Calculated properties

LDA run on MoSSe (P6_3mc) (remark: doubtful: it includes the strain energy of another functional's geometry) finished: ΔE_f = -0.90 eV per atom